DFT results

r²SCAN gives W4Co2C (space group Fd-3m) a shear elastic modulus of 159 GPa, an E of 410 GPa, a Poisson's coefficient ν of 0.29, a calculated density of 16.1 g/cm^3, a K of 325 GPa and an A_U of 0.01.